DFT results

Q: What does SCAN give for orthorhombic CdCoO2 (space group No. 47) (remark: doubtful: it includes the strain energy of another functional's geometry)?
A: The energy of formation is -1.06 eV/atom.